Simulation summary

Formula  Symmetry  System  Theory  Remark  Result
HfO2  Pca21  Mg on Hf's site next to Ta on Hf's site, charge 0, spin 1/2, about C1 symmetry, nucleus: O with 3 Hf at 2.05 to 2.15 Å, 2.76 Å from the atom with the most spin  hybrid DFT (HSE06)  this charge is never the stable one; the electron may be partly the host's own  ¹⁷O isotropic hyperfine coupling constant -5.36 MHz; ¹⁷O dipolar hyperfine coupling T (A∥ = a_iso + 2T) -4.36 MHz; ¹⁷O quadrupole coupling constant 2.35 MHz; asymmetry parameter η 0.67; Voronoi spin population of the atom 0.022 electrons; site-projected net spin of s character (PAW sphere) 0.001 electrons
alpha-quartz SiO2  -  complex formed by Zr on the Si site and S on the O site (Zr_Si–S_O), net spin 1 μB at charge +1 and 0 μB at charge 0  HSE06 + one-dimensional multiphonon theory  it has rearranged away from the named sites; one vibration describes it poorly; depends on where the coupling is taken; such values missed their lab check badly, and real capture can be far faster  direct non-radiative multiphonon capture cross-section for holes at room temperature, defect initially in charge state 0 4.9e-17 cm²; direct non-radiative multiphonon capture cross-section for holes at 150 K, defect initially in charge state 0 5.1e-17 cm²; direct non-radiative multiphonon capture cross-section for holes at 450 K, defect initially in charge state 0 5.6e-17 cm²; direct multiphonon hole capture coefficient at room temperature for the defect in charge state 0 2.8e-10 cm³/s; local Arrhenius activation energy of the cross-section for capturing a hole at charge 0, near 300 K 0.00 eV